crystal	system	theory	density of states within about 0.2 eV of the Fermi level [states/eV per atom]	spin polarisation near the Fermi level [%]	largest spin moment on one atom [μB]
VSe2	sheet	r2SCAN meta-GGA	0.443	77.96	1.280